Calculated properties

compound; case; method; remark; result
SiH3I + AlH3 → SiH4 + AlH2I (gas-phase ligand exchange); -; transition-state theory with Eckart tunneling on CCSD(T)//ωB97X-D3(BJ); "not checked against measurements; its basis overbinds saddles with such heavy atoms, so the barrier is probably too low"; "base-10 logarithm of the limiting high-pressure rate constant k∞ in cm³ molecule⁻¹ s⁻¹ at 100 °C -14.5; base-10 logarithm of the limiting high-pressure rate constant k∞ in cm³ molecule⁻¹ s⁻¹ at 200 °C -14.0; base-10 logarithm of the limiting high-pressure rate constant k∞ in cm³ molecule⁻¹ s⁻¹ at 300 °C -13.7; base-10 logarithm of the limiting high-pressure rate constant k∞ in cm³ molecule⁻¹ s⁻¹ at 400 °C -13.5"
the gas-phase oxidative addition Rh(hfac)(CO)2 + H2O → RhH(hfac)(OH)(CO)2; hfac: hexafluoroacetylacetonate; transition-state theory with Eckart tunneling on PBE0-D3(BJ)//ωB97X-D3(BJ); "the same calculation in ωB97M-V missed its lab check on rates; may be far slower at low pressure"; "base-10 logarithm of the limiting high-pressure rate constant k∞ in cm³ molecule⁻¹ s⁻¹ at 100 °C -37.9; base-10 logarithm of the limiting high-pressure rate constant k∞ in cm³ molecule⁻¹ s⁻¹ at 200 °C -32.7; base-10 logarithm of the limiting high-pressure rate constant k∞ in cm³ molecule⁻¹ s⁻¹ at 300 °C -29.2; base-10 logarithm of the limiting high-pressure rate constant k∞ in cm³ molecule⁻¹ s⁻¹ at 400 °C -26.7"
InH2F + SiH4 → InH3 + SiH3F (gas-phase ligand exchange); -; transition-state theory with Eckart tunneling on PBE0-D3(BJ)//ωB97X-D3(BJ); "not checked against measurements; overstated, as the saddle lies below the reactants"; "base-10 logarithm of the limiting high-pressure rate constant k∞ in cm³ molecule⁻¹ s⁻¹ at 100 °C -13.3; base-10 logarithm of the limiting high-pressure rate constant k∞ in cm³ molecule⁻¹ s⁻¹ at 200 °C -13.2; base-10 logarithm of the limiting high-pressure rate constant k∞ in cm³ molecule⁻¹ s⁻¹ at 300 °C -13.0; base-10 logarithm of the limiting high-pressure rate constant k∞ in cm³ molecule⁻¹ s⁻¹ at 400 °C -12.9"
the gas-phase protolysis Ti(CH3CH(CH3)O)4 + CH3OH → Ti(CH3CH(CH3)O)3(CH3O) + CH3CH(CH3)OH; -; transition-state theory with Eckart tunneling on PBE0-D3(BJ)//ωB97X-D3(BJ); the same calculation in ωB97M-V missed its lab check on rates; "base-10 logarithm of the limiting high-pressure rate constant k∞ in cm³ molecule⁻¹ s⁻¹ at 100 °C -16.1; base-10 logarithm of the limiting high-pressure rate constant k∞ in cm³ molecule⁻¹ s⁻¹ at 200 °C -16.0; base-10 logarithm of the limiting high-pressure rate constant k∞ in cm³ molecule⁻¹ s⁻¹ at 300 °C -15.8; base-10 logarithm of the limiting high-pressure rate constant k∞ in cm³ molecule⁻¹ s⁻¹ at 400 °C -15.7"
SnCl4 + BBr3 → SnBrCl3 + BBr2Cl (gas-phase ligand exchange); -; transition-state theory with Eckart tunneling on ωB97M-V//ωB97X-D3(BJ); "not checked against measurements; part of the path wasn't followed, so the barrier may be higher"; "base-10 logarithm of the limiting high-pressure rate constant k∞ in cm³ molecule⁻¹ s⁻¹ at 100 °C -21.7; base-10 logarithm of the limiting high-pressure rate constant k∞ in cm³ molecule⁻¹ s⁻¹ at 200 °C -20.3; base-10 logarithm of the limiting high-pressure rate constant k∞ in cm³ molecule⁻¹ s⁻¹ at 300 °C -19.3; base-10 logarithm of the limiting high-pressure rate constant k∞ in cm³ molecule⁻¹ s⁻¹ at 400 °C -18.6"
homogeneous gas reaction SiCl(CH3)3 + SiHCl → CH3Si(CH3)2SiHCl2 (bond insertion); -; transition-state theory with Eckart tunneling on CCSD(T)//ωB97X-D3(BJ); "the same calculation in ωB97M-V missed its lab check on rates; may be far slower at low pressure"; "base-10 logarithm of the limiting high-pressure rate constant k∞ in cm³ molecule⁻¹ s⁻¹ at 100 °C -18.6; base-10 logarithm of the limiting high-pressure rate constant k∞ in cm³ molecule⁻¹ s⁻¹ at 200 °C -17.8; base-10 logarithm of the limiting high-pressure rate constant k∞ in cm³ molecule⁻¹ s⁻¹ at 300 °C -17.2; base-10 logarithm of the limiting high-pressure rate constant k∞ in cm³ molecule⁻¹ s⁻¹ at 400 °C -16.8"
gas-phase reaction of Ru(C6H6) with CH4 giving the oxidative-addition product RuH(C6H6)(CH3); -; transition-state theory with Eckart tunneling on PBE0-D3(BJ)//ωB97X-D3(BJ) (ωB97X-V for some structures); "the same calculation in ωB97M-V missed its lab check on rates; spin-contaminated; a lower saddle may exist; needs a change of spin, so may be far slower; a far lower saddle may exist; may be far slower at low pressure; a path in another spin may be far faster"; "log10 of the high-pressure rate constant k∞ (cm³ molecule⁻¹ s⁻¹) on the singlet potential energy surface at T = 100 °C -14.8; log10 of the high-pressure rate constant k∞ (cm³ molecule⁻¹ s⁻¹) on the singlet potential energy surface at T = 200 °C -14.3; log10 of the high-pressure rate constant k∞ (cm³ molecule⁻¹ s⁻¹) on the singlet potential energy surface at T = 300 °C -14.0; log10 of the high-pressure rate constant k∞ (cm³ molecule⁻¹ s⁻¹) on the singlet potential energy surface at T = 400 °C -13.7"
the gas-phase protolysis InH2F + H2 → InH3 + HF; -; transition-state theory with Eckart tunneling on r2SCAN-D4//ωB97X-D3(BJ); the same calculation in ωB97M-V missed its lab check on rates; "base-10 logarithm of the limiting high-pressure rate constant k∞ in cm³ molecule⁻¹ s⁻¹ at 100 °C -21.6; base-10 logarithm of the limiting high-pressure rate constant k∞ in cm³ molecule⁻¹ s⁻¹ at 200 °C -19.5; base-10 logarithm of the limiting high-pressure rate constant k∞ in cm³ molecule⁻¹ s⁻¹ at 300 °C -18.2; base-10 logarithm of the limiting high-pressure rate constant k∞ in cm³ molecule⁻¹ s⁻¹ at 400 °C -17.2"
Ga(C2H4)(C2H5)2 + NH3 abstraction channel of the gas-phase Ga(C2H5)3 + NH2 reaction; -; transition-state theory with Eckart tunneling on PW6B95-D3(BJ)//ωB97X-D3(BJ); overstated, as the saddle lies below the reactants; "base-10 logarithm of the limiting high-pressure rate constant k∞ in cm³ molecule⁻¹ s⁻¹ at 100 °C -9.2; base-10 logarithm of the limiting high-pressure rate constant k∞ in cm³ molecule⁻¹ s⁻¹ at 200 °C -9.2; base-10 logarithm of the limiting high-pressure rate constant k∞ in cm³ molecule⁻¹ s⁻¹ at 300 °C -9.3; base-10 logarithm of the limiting high-pressure rate constant k∞ in cm³ molecule⁻¹ s⁻¹ at 400 °C -9.5"
the gas-phase protolysis MoCl2I2 + HI → MoClI3 + HCl; -; transition-state theory with Eckart tunneling on PBE0-D3(BJ)//ωB97X-D3(BJ); "the same calculation in ωB97M-V missed its lab check on rates; part of the path wasn't followed, so the barrier may be higher"; "base-10 logarithm of the limiting high-pressure rate constant k∞ in cm³ molecule⁻¹ s⁻¹ at 100 °C -18.0; base-10 logarithm of the limiting high-pressure rate constant k∞ in cm³ molecule⁻¹ s⁻¹ at 200 °C -17.0; base-10 logarithm of the limiting high-pressure rate constant k∞ in cm³ molecule⁻¹ s⁻¹ at 300 °C -16.4; base-10 logarithm of the limiting high-pressure rate constant k∞ in cm³ molecule⁻¹ s⁻¹ at 400 °C -15.9"
gas-phase oxidative addition of Si2H6 to Cu(acac) to form Cu(SiH3)2(acac); acac: acetylacetonate; transition-state theory with Eckart tunneling on PW6B95-D3(BJ)//ωB97X-D3(BJ); "the same calculation in ωB97M-V missed its lab check on rates; in ωB97M-V at 300 °C it's limited by collisions, so only an upper bound; overstated, as the saddle lies below the reactants; may be far slower at low pressure"; "base-10 logarithm of the limiting high-pressure rate constant k∞ in cm³ molecule⁻¹ s⁻¹ at 100 °C -9.5; base-10 logarithm of the limiting high-pressure rate constant k∞ in cm³ molecule⁻¹ s⁻¹ at 200 °C -9.4; base-10 logarithm of the limiting high-pressure rate constant k∞ in cm³ molecule⁻¹ s⁻¹ at 300 °C -9.4; base-10 logarithm of the limiting high-pressure rate constant k∞ in cm³ molecule⁻¹ s⁻¹ at 400 °C -9.4"
PtCl(CO)2 + GeH3Cl abstraction channel of the gas-phase PtCl2(CO)2 + GeH3 reaction; -; transition-state theory with Eckart tunneling on r2SCAN-D4//ωB97X-D3(BJ); "not checked against measurements; overstated, as the saddle lies below the reactants; strong spin-orbit coupling is left out"; "base-10 logarithm of the limiting high-pressure rate constant k∞ in cm³ molecule⁻¹ s⁻¹ at 100 °C -9.9; base-10 logarithm of the limiting high-pressure rate constant k∞ in cm³ molecule⁻¹ s⁻¹ at 200 °C -10.5; base-10 logarithm of the limiting high-pressure rate constant k∞ in cm³ molecule⁻¹ s⁻¹ at 300 °C -11.0; base-10 logarithm of the limiting high-pressure rate constant k∞ in cm³ molecule⁻¹ s⁻¹ at 400 °C -11.3"
gas-phase protolysis NbH3Cp2 + CH3OH → NbH3(CH3O)Cp + CpH; -; transition-state theory with Eckart tunneling on ωB97M-V//ωB97X-D3(BJ); this method missed its lab check on rates; "base-10 logarithm of the limiting high-pressure rate constant k∞ in cm³ molecule⁻¹ s⁻¹ at 100 °C -34.8; base-10 logarithm of the limiting high-pressure rate constant k∞ in cm³ molecule⁻¹ s⁻¹ at 200 °C -30.4; base-10 logarithm of the limiting high-pressure rate constant k∞ in cm³ molecule⁻¹ s⁻¹ at 300 °C -27.4; base-10 logarithm of the limiting high-pressure rate constant k∞ in cm³ molecule⁻¹ s⁻¹ at 400 °C -25.4"
Ti(CH3)Cl3 + SiHCl3 → Ti(SiCl3)Cl3 + CH4 (silylation, gas phase); -; transition-state theory with Eckart tunneling on PBE0-D3(BJ)//ωB97X-D3(BJ); not checked against measurements; "base-10 logarithm of the limiting high-pressure rate constant k∞ in cm³ molecule⁻¹ s⁻¹ at 100 °C -29.4; base-10 logarithm of the limiting high-pressure rate constant k∞ in cm³ molecule⁻¹ s⁻¹ at 200 °C -26.5; base-10 logarithm of the limiting high-pressure rate constant k∞ in cm³ molecule⁻¹ s⁻¹ at 300 °C -24.6; base-10 logarithm of the limiting high-pressure rate constant k∞ in cm³ molecule⁻¹ s⁻¹ at 400 °C -23.2"
W(CH3)3Cl3 + Al(CH3)3 → W(CH3)4Cl2 + Al(CH3)2Cl (gas-phase ligand exchange); -; transition-state theory with Eckart tunneling on r2SCAN-D4//ωB97X-D3(BJ); "not checked against measurements; overstated, as the saddle lies below the reactants"; "base-10 logarithm of the limiting high-pressure rate constant k∞ in cm³ molecule⁻¹ s⁻¹ at 100 °C -12.3; base-10 logarithm of the limiting high-pressure rate constant k∞ in cm³ molecule⁻¹ s⁻¹ at 200 °C -13.1; base-10 logarithm of the limiting high-pressure rate constant k∞ in cm³ molecule⁻¹ s⁻¹ at 300 °C -13.6; base-10 logarithm of the limiting high-pressure rate constant k∞ in cm³ molecule⁻¹ s⁻¹ at 400 °C -13.9"
gas-phase protolysis TaH2Cp2(OH) + H2O → TaHCp2(OH)2 + H2; -; transition-state theory with Eckart tunneling on ωB97M-V//ωB97X-D3(BJ); "this method missed its lab check on rates; part of the path wasn't followed, so the barrier may be higher"; "base-10 logarithm of the limiting high-pressure rate constant k∞ in cm³ molecule⁻¹ s⁻¹ at 100 °C -26.7; base-10 logarithm of the limiting high-pressure rate constant k∞ in cm³ molecule⁻¹ s⁻¹ at 200 °C -23.9; base-10 logarithm of the limiting high-pressure rate constant k∞ in cm³ molecule⁻¹ s⁻¹ at 300 °C -22.1; base-10 logarithm of the limiting high-pressure rate constant k∞ in cm³ molecule⁻¹ s⁻¹ at 400 °C -20.7"
gas-phase addition of BCl3 to Nb((CH3)3CN)(N(CH3)2)3 giving Nb(BCl2NC(CH3)3)(N(CH3)2)3Cl; -; transition-state theory with Eckart tunneling on PBE0-D3(BJ)//ωB97X-D3(BJ); "not checked against measurements; overstated, as the saddle lies below the reactants; may be far slower at low pressure"; "base-10 logarithm of the limiting high-pressure rate constant k∞ in cm³ molecule⁻¹ s⁻¹ at 100 °C -15.4; base-10 logarithm of the limiting high-pressure rate constant k∞ in cm³ molecule⁻¹ s⁻¹ at 200 °C -15.4; base-10 logarithm of the limiting high-pressure rate constant k∞ in cm³ molecule⁻¹ s⁻¹ at 300 °C -15.4; base-10 logarithm of the limiting high-pressure rate constant k∞ in cm³ molecule⁻¹ s⁻¹ at 400 °C -15.4"
gas-phase reaction GeCl2I2 + HI → GeClI3 + HCl; -; transition-state theory with Eckart tunneling on ωB97M-V//ωB97X-D3(BJ); this method missed its lab check on rates; "base-10 logarithm of the limiting high-pressure rate constant k∞ in cm³ molecule⁻¹ s⁻¹ at 100 °C -33.7; base-10 logarithm of the limiting high-pressure rate constant k∞ in cm³ molecule⁻¹ s⁻¹ at 200 °C -29.5; base-10 logarithm of the limiting high-pressure rate constant k∞ in cm³ molecule⁻¹ s⁻¹ at 300 °C -26.7; base-10 logarithm of the limiting high-pressure rate constant k∞ in cm³ molecule⁻¹ s⁻¹ at 400 °C -24.8"
the gas-phase protolysis SiHClI2 + HCl → SiCl2I2 + H2; -; transition-state theory with Eckart tunneling on ωB97M-V//ωB97X-D3(BJ); this method missed its lab check on rates; "base-10 logarithm of the limiting high-pressure rate constant k∞ in cm³ molecule⁻¹ s⁻¹ at 100 °C -38.0; base-10 logarithm of the limiting high-pressure rate constant k∞ in cm³ molecule⁻¹ s⁻¹ at 200 °C -32.8; base-10 logarithm of the limiting high-pressure rate constant k∞ in cm³ molecule⁻¹ s⁻¹ at 300 °C -29.4; base-10 logarithm of the limiting high-pressure rate constant k∞ in cm³ molecule⁻¹ s⁻¹ at 400 °C -27.0"
gas-phase protolysis NbCp(CO)4 + CH3OH → Nb(CH3O)(CO)4 + CpH; -; transition-state theory with Eckart tunneling on ωB97M-V//ωB97X-D3(BJ); this method missed its lab check on rates; "base-10 logarithm of the limiting high-pressure rate constant k∞ in cm³ molecule⁻¹ s⁻¹ at 100 °C -33.0; base-10 logarithm of the limiting high-pressure rate constant k∞ in cm³ molecule⁻¹ s⁻¹ at 200 °C -29.1; base-10 logarithm of the limiting high-pressure rate constant k∞ in cm³ molecule⁻¹ s⁻¹ at 300 °C -26.6; base-10 logarithm of the limiting high-pressure rate constant k∞ in cm³ molecule⁻¹ s⁻¹ at 400 °C -24.7"
NiCl + GeH3Cl abstraction channel of the gas-phase NiCl2 + GeH3 reaction; -; transition-state theory with Eckart tunneling on CCSD(T)//ωB97X-D3(BJ); "not checked against measurements; in ωB97M-V at 300 °C it's limited by collisions, so only an upper bound; overstated, as the saddle lies below the reactants; its basis overbinds saddles with such heavy atoms, so the barrier is probably too low"; "base-10 logarithm of the limiting high-pressure rate constant k∞ in cm³ molecule⁻¹ s⁻¹ at 100 °C -9.5; base-10 logarithm of the limiting high-pressure rate constant k∞ in cm³ molecule⁻¹ s⁻¹ at 200 °C -9.4; base-10 logarithm of the limiting high-pressure rate constant k∞ in cm³ molecule⁻¹ s⁻¹ at 300 °C -9.4; base-10 logarithm of the limiting high-pressure rate constant k∞ in cm³ molecule⁻¹ s⁻¹ at 400 °C -9.4"
the gas-phase protolysis GaH(C2H5)2 + H2 → GaH2(C2H5) + C2H6; -; transition-state theory with Eckart tunneling on r2SCAN-D4//ωB97X-D3(BJ); the same calculation in ωB97M-V missed its lab check on rates; "base-10 logarithm of the limiting high-pressure rate constant k∞ in cm³ molecule⁻¹ s⁻¹ at 100 °C -26.7; base-10 logarithm of the limiting high-pressure rate constant k∞ in cm³ molecule⁻¹ s⁻¹ at 200 °C -23.8; base-10 logarithm of the limiting high-pressure rate constant k∞ in cm³ molecule⁻¹ s⁻¹ at 300 °C -21.9; base-10 logarithm of the limiting high-pressure rate constant k∞ in cm³ molecule⁻¹ s⁻¹ at 400 °C -20.4"
SiH2Cl2(g) + SiH4(g) → 2 SiH3Cl(g); -; transition-state theory with Eckart tunneling on PW6B95-D3(BJ)//ωB97X-D3(BJ); not checked against measurements; "base-10 logarithm of the limiting high-pressure rate constant k∞ in cm³ molecule⁻¹ s⁻¹ at 100 °C -36.1; base-10 logarithm of the limiting high-pressure rate constant k∞ in cm³ molecule⁻¹ s⁻¹ at 200 °C -31.1; base-10 logarithm of the limiting high-pressure rate constant k∞ in cm³ molecule⁻¹ s⁻¹ at 300 °C -27.8; base-10 logarithm of the limiting high-pressure rate constant k∞ in cm³ molecule⁻¹ s⁻¹ at 400 °C -25.5"
the gas-phase ligand exchange W(CH3)6 + BH3 → WH(CH3)5 + BH2CH3; -; transition-state theory with Eckart tunneling on ωB97M-V//ωB97X-D3(BJ) (ωB97X-V for some structures); "not checked against measurements; overstated, as the saddle lies below the reactants"; "base-10 logarithm of the limiting high-pressure rate constant k∞ in cm³ molecule⁻¹ s⁻¹ at 100 °C -13.0; base-10 logarithm of the limiting high-pressure rate constant k∞ in cm³ molecule⁻¹ s⁻¹ at 200 °C -13.0; base-10 logarithm of the limiting high-pressure rate constant k∞ in cm³ molecule⁻¹ s⁻¹ at 300 °C -13.0; base-10 logarithm of the limiting high-pressure rate constant k∞ in cm³ molecule⁻¹ s⁻¹ at 400 °C -12.9"